Simulation summary

B on Si's site in β-Si3N4 (space group P63/m) was studied in HSE06 (remark: shallow levels aren't counted), where its max. stable charge state equals 0 e and its most negative thermodynamically stable charge state equals -1 e.